Calculations on RhAl2In in I-4m2 with MACE-MPA-0 (machine-learned potential) yield a formation energy per atom of -0.26 eV per atom.
With DFT-PBEsol, we obtain for Sc4AsSb2Bi in P2/m a formation energy per atom of -1.00 eV per atom.
Calculations on Zr2NbMoN4 in Pmm2 with PET-OMat-S (machine-learned potential) yield a formation energy per atom of -1.19 eV per atom.
Calculations on Na2SrPbCl6 in R3 with DFT-r2SCAN yield a formation energy per atom of -2.09 eV per atom.
With DFT-r2SCAN, we obtain for InGaAlSbP4 in Pm a formation energy per atom of -0.22 eV per atom.
With DFT-PBEsol, we obtain for CdB2SiO6 in R-3 a formation energy per atom of -2.33 eV per atom.
Calculations on Mg2HgTe3 in Cc with PET-OMAD-S (machine-learned potential) yield a formation energy per atom of -0.58 eV per atom.
Calculations on VZr2CN2 in Imm2 with r2SCAN+rVV10 yield a formation energy per atom of -1.41 eV per atom.
Calculations on CuAg in Pmmn with DFT-PBEsol yield a formation energy per atom of 0.12 eV per atom.
Calculations on Au2Sn in I4/mcm with DFT-HSE06 (remark: doubtful: it includes the strain energy of another functional's geometry) yield a formation energy per atom of -0.02 eV per atom.
With DFT (LDA), we obtain for NbS2F2 in P-1 (remark: doubtful: it includes the strain energy of another functional's geometry) a formation energy per atom of -2.07 eV per atom.
With PET-MAD-S 1.6 (machine-learned potential), we obtain for Pd9Cd2In in P-3m1 a formation energy per atom of -0.36 eV per atom.